Calculated properties

Compound; Case; Method; Remark; EB(Si 2p3/2) (adsorbate-free surface E_vac = 0, calibrated to one experimental line) [eV]; Si 2p3/2 binding energy shift relative to the substrate peak [eV]; Initial-state term of ΔEB(Si 2p3/2) relative to the substrate line [eV]; Si 2p3/2 XPS shift due to final-state effects, measured from the substrate's own peak [eV]
amorphous SiO2 after drying, with 1.4 free OH/nm² and exposed, strained Si centers; Si atom (bonded to 3 C and N) of intact adsorbed SiMe3(NEt2), surface concentration Γ = 0.69 nm⁻²; r²SCAN ΔSCF on r²SCAN+rVV10 geometries; "its lab check passed, but had no case like this; one small patch, and a learned potential made the glass; the surface is metastable, as it has a lower form"; 107.21; -1.60; -1.09; -0.51
Si(100)-(2×1):H,OH with one of each on every dimer and all OH along the same edge of the row; "Si atom (in Cl2HSi; bonded to H and 2 Cl, and to O of the surface) of reacted SiHCl3 (split into Cl2H2OSi (with OH from the slab, with no bond to the surface) and Cl (on Si)), surface concentration Γ = 0.85 nm⁻²"; r²SCAN ΔSCF on r²SCAN+rVV10 geometries; "its lab check passed, but had no case like this; other products may be lower"; 107.38; 3.81; 1.55; 2.26